Simulation summary

Task: estimate the transition-state theory on rev-vdW-DF2//r2SCAN+rVV10 result for pyrrole adsorbed on methylated a-SiO₂ (SiOCH model) with 2.8 Si-CH₃ and 1.4 OH per nm² (1.45 nm² cell, gas at 10 Pa) (remark: not checked against measurements; one patch of a glass that a learned potential made; the slab may have a lower form).
Answer: log10 θ_mol,eq (fractional, non-reactive) at 250 °C -6.7

Task: estimate the transition-state theory on r2SCAN+rVV10 result for hexafluoroacetylacetone (enol) adsorbed on amorphous HfO2 with 6.7 OH per nm² (1.19 nm² cell, gas at 10 Pa) (remark: not checked against measurements; one patch of a glass that a learned potential made).
Answer: log10 θ_mol,eq (fractional, non-reactive) at 250 °C -3.4

Q: What does transition-state theory on r2SCAN+rVV10 give for MoCl5 adsorbed on a full inhibitor layer of acetylacetone (enol) (bound by Hacac → C5H7O2* + ½ H2; 2.7 per nm²), less one molecule per cell, on bare tungsten(110) (1.48 nm² cell, gas at 10 Pa) (remark: not checked against measurements; with estimated vibrations)?
A: The log10 θ_mol,eq (fractional, non-reactive) at 400 °C is 0.0.

Task: estimate the transition-state theory on r2SCAN+rVV10 result for MoO2Cl2 adsorbed on a full inhibitor layer of butyl(dimethylamino)dimethylsilane (bound by SiMe2(nBu)(NMe2) → SiC8H20N* + ½ H2; 2.0 per nm²) on bare molybdenum(110) (1.54 nm² cell, gas at 10 Pa) (remark: not checked against measurements; the adsorbed precursor is ionized, so this holds only at about one per cell; with estimated vibrations).
Answer: log10 θ_mol,eq (fractional, non-reactive) at 400 °C -4.3